[ωB97X-D3(BJ)] gaseous AlBr3(CO)⁺, doublet, cation of: tribromo(carbonyl)aluminium: largest Br-Al-C angle = 105 degrees